DFT results

the study of a defect in DD-RSH-CAM (with r2SCAN+rVV10's lattice and size correction) gives interstitial Cl (Cl$_{i}$) in SnO in Pmn2$_1$ a defect's donor level by DD-RSH-CAM, below the conduction-band bottom of 1.15 eV, a defect's acceptor level by DD-RSH-CAM, above the valence-band top of 1.30 eV and a defect's deepest level by DD-RSH-CAM, from the nearer band edge of 1.15 eV.

HSE06 with spin-orbit coupling where it matters, at 300 K predicts that HgZn$_2$Te$_3$ in Cc has a density-of-states mass of the holes in HSE06 of 0.59 mₑ.

RPBE predicts that the (111) C15b GdMgNi$_4$ surface has an adsorption energy of O by RPBE of -1.36 eV, an adsorption energy of OH by RPBE of -1.40 eV and an adsorption energy of O less that of OH by RPBE of 0.04 eV.

DFT-PBEsol predicts that the (211) tetragonal Ta surface in P4$_2$/mnm has a surface energy of 2.92 J/m². Measurements on Ta (Im-3m) find a mean surface energy of 2.5 J/m² (at the melting point).

r2SCAN+rVV10 predicts that the (001) surface of YVO3 in Pnma has a surface energy of 1.87 J/m².

DFT-r2SCAN gives the (101) Sn$_5$Se$_7$ surface in C2/m a surface energy of 0.15 J/m².

DFT-PBEsol gives zeta-Cu$_{10}$Sn$_3$ in P6$_3$/m a net magnetic moment of 0.00 μB per atom.

DFT-r2SCAN predicts that scheelite-type BaWO4 in I41/a has a Debye mean of the sound speeds of 2.26 km/s, a highest sound speed in any direction of 4.36 km/s, a lowest sound speed in any direction of 1.53 km/s, an acoustic impedance of a polycrystal of 25.0 MRayl and a least lattice thermal conductivity at 300 K by Cahill's model of 0.64 W/(m K).

r2SCAN+rVV10 predicts that KNa$_2$Sb in Fm$\bar{3}$m has a density of 3.05 g/cm³, an energy above competing phases of -18 meV/atom and a cohesive energy of 2.08 eV/atom.

a hydrogen-like model (on r2SCAN+rVV10's band mass) gives Na on Sn's site in SnGeTe2 in Pm (remark: a hydrogen-like estimate) a defect's acceptor level, above the valence-band top of 0.00 eV and a defect's deepest level, from the nearer band edge of 0.00 eV.

DFT-HSE06 gives MgGa$_2$GeN$_4$ in Pmn2$_1$ a theoretical least direct gap of 3.64 eV, a density of 5.27 g/cm³ and an energy above competing phases of 3 meV/atom.

DFT-HSE06 predicts that BaGa$_2$As$_2$O$_7$ in R32 has a formation energy of -1.93 eV per atom.

DFT-r2SCAN predicts that the (1$\bar{3}$2) ZrZn$_{16}$Ge$_{15}$As$_8$P$_{24}$ surface in P1 has a surface energy of 0.83 J/m².

DFT-r2SCAN gives Mg2Cd3TeS4 in I-4m2 a bulk modulus of 55 GPa.

r2SCAN+rVV10, against HSE06's band edges predicts that a Pb atom occupying an As lattice site (Pb$_{As}$) in Ba$_3$TaAs$_3$O in Pnma has a defect's acceptor level, above the valence-band top of 0.91 eV, a defect's deepest level, from the nearer band edge of 0.73 eV, a peak of the defect's emission of 0.53 eV and a defect's classical barrier to capture of 0.35 eV.

DFT-r2SCAN predicts that TiNi$_4$As$_2$ in P4$_2$/mnm has a theoretical band gap of 0.00 eV.